According to DFT (r2SCAN), the AsPd5Sc (112) surface [P4/mmm] has a surface formation energy of 1.40 J/m2.
According to r2SCAN+rVV10, As2O2S [P21/c] has a modulus of rigidity of 16 GPa and an elastic modulus (E) of 39 GPa.
According to DFT (r2SCAN), GeHfTe [P4/nmm] has a lowest principal value of ρ_e-ph at 300 K from the r2SCAN functional of 11.24 μΩ cm, a resistivity anisotropy ρ_max/ρ_min (r2SCAN) of 16.66, a phonon-limited resistivity at 77 K from the Ziman formula (r2SCAN) of 2.35 μΩ cm, a temperature coefficient of the phonon-limited resistivity at 300 K in r2SCAN of 0.366 % per K, a Drude momentum relaxation time at T = 300 K calculated with r²SCAN of 22.1 fs and a plasma energy ħω_p (r2SCAN) of 3.68 eV.
According to r2SCAN+rVV10, the BrDyS (001) surface [Pmmn] (remark: 4f levels left out) has an ionisation energy of 7.13 eV.